NiMnSeS [Pmm2, No. 25], 1/1 superlattice | rev-vdW-DF2 | near-Fermi-level density of states (DOS, window half-width ≈ 0.4 eV): 0.701 states/eV per atom
MgCoNiIn intermetallic [F4̄3m, No. 216] | DFT-r2SCAN | net magnetization: 0.33 μB/atom
HfVNi2Ge2 [Pmm2], 1 + 1 superlattice | DFT-r2SCAN (remark: doubtful: two programs disagree under PBEsol) | imaginary refractive index (589 nm): 2.705
La₂Se₃ (lanthanum selenide) [P2₁/m, No. 11] | DFT-PBEsol | strong-absorption onset (α = 10 μm⁻¹): 2.236 eV | reflectance R at λ = 589 nm: 31.71 % | refractive index at 589 nm: 3.547 | imaginary refractive index (589 nm): 0.320 | refractive index at 193 nm: 1.715 | imaginary refractive index (193 nm): 2.307
MgCoPtSi2 [C2/m], 1 + 1 superlattice | PET-OMat-S (machine-learned potential) | atomic volume: 15.4 Å^3/atom
TaAl₂ intermetallic [Pnma, No. 62] | DFT-HSE06 | calculated energy band gap: 0.00 eV
SnAt2, sheet, two layers, parallel, At over Sn | MGGAC | calculated energy band gap: 2.02 eV
post-perovskite MgGeO₃ [Cmcm, No. 63] | SCAN | strong-absorption onset (α = 10 μm⁻¹): 5.123 eV | reflectance R at λ = 589 nm: 10.05 % | refractive index at 589 nm: 1.929 | imaginary refractive index (589 nm): 0.000 | refractive index at 193 nm: 2.207 | imaginary refractive index (193 nm): 0.281; vs observed: MgGeO3 (phase not stated): refractive index 1.741 (at 589 nm, least principal value)
CoNi3Se4 [P-43m] | MGGAC | net magnetization: 0.16 μB/atom
Ta₄W₂TiAl intermetallic [P4/mmm, No. 123], 2/2 superlattice | DFT-PBEsol | ΔHf: -0.05 eV per atom
chalcopyrite InCuSe₂ | PET-OMat-S (machine-learned potential) | ΔHf: -0.44 eV per atom; vs observed: formation enthalpy -200 kJ/mol
K₆OS₂ [P3̄m1, No. 164] | DFT-PBEsol | elastic stiffness constant C33: 39.79 GPa | elastic stiffness constant C44: 14.60 GPa | highest Γ-point phonon frequency of the simulation cell: 317.8 cm^-1 | median ħω of optical transitions: 5.779 eV | νH: 0.249 | polycrystalline longitudinal elastic wave velocity vl: 4.272 km s⁻¹
HfW₂N (hafnium tungsten nitride) [P4/nmm, No. 129] | TM (remark: doubtful: it includes the strain energy of another functional's geometry) | ΔHf: -0.87 eV per atom
RbBaP (rubidium barium phosphide) [F4̄3m, No. 216] | DFT-PBEsol | bulk modulus B: 25 GPa
Rb₂MnCl₄ (rubidium manganese chloride) [I4/mmm, No. 139] | DFT-PBEsol (remark: not the ground state) | calculated energy band gap: 0.82 eV
YLaAs₂Te₂ [P2₁/m, No. 11], 2/2 superlattice | DFT-HSE06 | calculated energy band gap: 0.00 eV
Ag₂PbS₃ (silver lead sulfide) [Cmc2₁, No. 36] | MACE-MPA-0 (machine-learned potential) | atomic volume: 25.9 Å^3/atom
MgCaSbI, two-dimensional (2D) nanosheet, 180°-twisted bilayer, I-on-I stacking | GW (G0W0 from r2SCAN) | calculated energy band gap: 2.75 eV
TaMoRh2 [P4/mmm], 1 + 1 superlattice | SevenNet-l3i5 (machine-learned potential) | G_Hill: 57.33 GPa | isotropic Young's modulus in the Voigt–Reuss–Hill (VRH) scheme: 160.9 GPa | elastic stiffness constant C11: 386.0 GPa | elastic stiffness constant C12: 196.9 GPa | elastic stiffness constant C13: 239.0 GPa | elastic stiffness constant C33: 362.1 GPa
Rh₂Ca₂SiGeN₂ [P4mm, No. 99], 1/1 superlattice | DFT-r2SCAN | near-Fermi-level density of states (DOS, window half-width ≈ 0.4 eV): 0.192 states/eV per atom
SnAsSe₃, two-dimensional (2D) nanosheet, 180°-twisted bilayer, Se-on-Se stacking | HSE06+D3(BJ) | near-Fermi-level density of states (DOS, window half-width ≈ 0.2 eV): 0.372 states/eV per atom
CuHg2GaSe4 [I-42m] | SevenNet-0 (machine-learned potential) | bulk modulus B: 49 GPa
SrLaAu₄Sn₄ intermetallic [P4mm, No. 99], 1/1 superlattice | DFT-r2SCAN | ρ_calc: 9.944 g cm⁻³ | average nearest-neighbor distance: 2.877 Å | cell parameter a: 4.685 Å | lattice constant c: 11.33 Å | average bond length from Sr to its 16 closest atoms: 3.638 Å | average bond length from La to its 16 closest atoms: 3.611 Å
AgPtB (silver platinum boride) [P3̄m1, No. 164], 4/4 superlattice | DFT-r2SCAN | near-Fermi-level density of states (DOS, window half-width ≈ 0.4 eV): 0.369 states/eV per atom